amorphous InGaZnO$_{4}$ cooled from the melt at 3 K/ps, O atom (bonded to 2 In, 1 Ga and 1 Zn at 1.96 to 2.26 Å), melt-quench model no. 5, without defects
functional: HSE06 on r2SCAN geometries
remark: such values missed their lab check; a learned potential made the glass; the sign means little, as η is near 1
C_Q(¹⁷O): -2.14 MHz